Computed values

a three-N-backbonded Ga dangling bond plus NH2 near the interface between SiO2 and the polar faces of Al0.25Ga0.75N (in Al0.25Ga0.75N, 0.6 Å from the metal-polar Al0.25Ga0.75N(0001)/SiO2 interface (no. 1)) was studied in HISS (remark: one site in one model; shallow levels aren't counted; a lower structure may be missing; the passivant also bonds to other atoms; its depth differs with its charge), where its thermodynamically stable charge state for EF at the Al0.25Ga0.75N valence band maximum equals 2 e and its stable charge state at the CBM of Al0.25Ga0.75N equals 0.00 e.
Ga on Si's site near the interface of Si3N4 on the polar faces of Al0.25Ga0.75N (1.9 Å into the amorphous Si3N4 from interface 1, the metal face, (0001), of Al0.25Ga0.75N against Si3N4, at a site bonded to 4 N) was studied in DFT-r2SCAN (remark: one site in one model; shallow levels aren't counted; includes a wider rearrangement of the stack; the defect moves or rebonds away from this site), where its thermodynamically stable charge state for EF at the Al0.25Ga0.75N valence band maximum equals 1 e and its stable charge state at the CBM of Al0.25Ga0.75N equals -1 e.